Simulation summary

ωB97M-V//ωB97X-D3(BJ) run on gas-phase addition reaction of WOF4 with BCl3 giving W(BCl2O)ClF4 (remark: not checked against measurements) finished: 298 K reaction enthalpy = -49.1 kJ mol⁻¹, reaction free energy ΔG at 100 °C and 1 bar = 7.1 kJ mol⁻¹, reaction free energy ΔG at 200 °C and 1 bar = 23.2 kJ mol⁻¹, reaction free energy ΔG at 300 °C and 1 bar = 39.3 kJ mol⁻¹, reaction free energy ΔG at 400 °C and 1 bar = 55.4 kJ mol⁻¹
r²SCAN run on Si2N2O [Cmc21], C migration by the vacancy mechanism, path: the lowest for long-range travel along one line, on N's site, paired with a vacancy of N, charge 0 (remark: a rival form or path lies close; not checked against measurements) finished: Em(ΔV/V0 = -1.5%, hydrostatic strain) = 5.332 eV, Em(ΔV/V0 = +1.5%, hydrostatic strain) = 5.173 eV, migration barrier Em (ε_biaxial = -2%, (001) plane) = 5.446 eV, hopping barrier at ε = -1% under uniaxial stress σ ∥ [100] = 5.323 eV, hopping barrier at ε = +1% under uniaxial stress σ ∥ [100] = 5.180 eV
binary-encounter-Bethe (BEB) theory on G0W0 levels//ωB97X-D3(BJ) run on gaseous MoF2(OH), name: difluoro(hydroxo)molybdenum (remark: not checked against measurements) finished: total electron ionization (EI) cross-section maximum = 9.41 Å², electron energy at which the ionization cross section peaks = 97 eV
G0W0@ωB97X-D3(BJ)//ωB97X-D3(BJ) run on gaseous InOI, name: iodooxoindium finished: BE of occupied level 1 (levels counted from the highest, degeneracies grouped) = 9.5 eV
r2SCAN + Kubo-Greenwood on PBEsol geometries run on ruthenium monoaluminide [Pm-3m, no. 221], rhenium atoms randomly occupying aluminum lattice sites, c = 11.8/100 per lattice site, or 24% relative to Al sites only, static ions, directional average finished: ρ0 = 203 μΩ cm, residual electrical resistivity normalized by defect concentration = 17 μΩ cm per % of sites
ωB97M-V/SMD//B3LYP-D4 run on B-O bond of B(OH)F-OSi(OH)3 (model cluster of borosilicate glass) cleaved in water by HF with added H3PO4, 3 additional explicit water molecules, 1 M preassociated etchant, associative pathway (remark: this method missed its lab check) finished: reactant-complex free energy at 25 °C, referenced to the free reactants = 18.0 kJ mol⁻¹, activation free energy ΔG‡ from the isolated reactants to TS1 at 25 °C (H transfer with formation of the B-F bond) = 33.6 kJ mol⁻¹, ΔG of the first intermediate (adduct) vs. separated reactants at 25 °C = -6.4 kJ mol⁻¹, ΔG‡ of TS2 (2 H transfers) measured from the separated reactants at 25 °C = 10.7 kJ mol⁻¹, ΔG(IM2) relative to isolated reactants (adduct, T = 25 °C) = -20.1 kJ mol⁻¹, Gibbs free energy of the product complex relative to the separated reactants at 25 °C = -15.7 kJ mol⁻¹
r2SCAN on r2SCAN+rVV10 geometries run on Mo(110) (clean surface), surface Mo atom (bonded to H and 10 Mo, and to Al of the adsorbate; level with the adsorbate-free surface's top heavy atom) beside the adsorbed product of the step AlHMe2 → AlMe2* + H*, surface coverage 0.89 nm⁻² (remark: the product may have lower forms) finished: Bader charge on Mo in the ground state = -0.06 e, Bader charge on Mo in the core-hole state, including the charge of the hole = -0.52 e
HSE06 run on S on N's site with added H near the interface of Al2O3 on GaN(0001), 4.1 Å from the Al2O3/Ga-face GaN(0001) interface (interface 1), on the GaN side (remark: one site in one model; not checked against measurements) finished: Eb(H) at constant q = +1 (vs. free H atom, Eb > 0 means bound) = -0.48 eV, energy cost of removing the bound H as a free atom with EF at the conduction band edge of GaN = 1.15 eV
LAK on r2SCAN geometries run on a-InGaZnO (In:Ga:Zn = 3:1:1), In atom (bonded to 5 O at 2.10 to 2.26 Å), pristine structure from quench run 8 (remark: such values missed their lab check, which had only other elements; a learned potential made the glass) finished: quadrupole coupling constant C_Q of ¹¹⁵In = -163 MHz
TASK on r2SCAN+rVV10 geometries run on ferroelectric o-phase (Pca21) HfO2 (001) layer between two grounded Mo (110) contacts, 8 cation planes thick, bcc Mo strained to fit the film, abrupt single-domain model, polarization counted from cubic fluorite, with 1/2 O added for each outermost cation at its top interface, polarized away from the top interface (remark: not checked against measurements) finished: electric field across the film thickness (negative when opposing the polarisation) = 3.6 MV/cm
LAK with a full core hole on r2SCAN geometries run on a-InGaO (In:Ga = 1:5), O atom (neighbours Ga at 1.82 Å (which has 4 O), Ga at 1.86 Å (4 O), In at 2.23 Å (6 O)), defect-free, melt-quenched sample 3, broadened by 1 eV, energy scale aligned to the experimental peak of ZnO (remark: not checked against measurements; a learned potential made the glass) finished: absolute height of the 1st of 2 peaks in the oxygen K-edge absorption spectrum = 1.19 Mb, oxygen K-edge photoabsorption cross section at peak 2 of 2 = 0.91 Mb
TASK run on Sn on Si's site near the interface of SiO2 on the polar faces of 4H-SiC, 1.2 Å into the amorphous SiO2 from interface 2, the C face, (000-1), of 4H-SiC against SiO2, at a site bonded to 1 C + 3 O (remark: one site in one model; includes a wider rearrangement of the stack; its depth differs with its charge; the same calculation in HSE06 missed its lab check) finished: Et − Ev (0/-1), 4H-SiC = 1.86 eV, Et − Ev (-1/-2), 4H-SiC = 2.43 eV